Calculated properties

Compound & Symmetry & Theory & Result \\
\hline
Sc20Si12C & P2/m, no. 10 & r2SCAN meta-GGA & bulk modulus B0 93 GPa \\
TlGaP4O12 & C2/m & r2SCAN meta-GGA & shortest P–O distance 1.47 Å; shortest Ga–O distance 1.92 Å; shortest Tl–O distance 2.81 Å \\
GeSi2O6 & C2/c, no. 15 & r2SCAN meta-GGA & mean Bader basin volume V_Bader of Ge 7.7 Å^3; mean Bader basin volume V_Bader of Si 2.7 Å^3; mean Bader basin volume V_Bader of O 18.4 Å^3 \\
NaMgAsO4 & I-4, no. 82 & HSE06 hybrid DFT & theoretical lowest direct bandgap 6.05 eV; theoretical band gap including spin-orbit coupling 5.84 eV \\